Calculated properties

r2SCAN+rVV10 gives Er_Mg in ordered Mg0.75Cd0.25Te in P-43m (atomically ordered alloy) a d_NN(Er–Te) at q = -1 of 2.94 Å and a distance of the Er atom from the lattice site, charge -1 of 0.36 Å.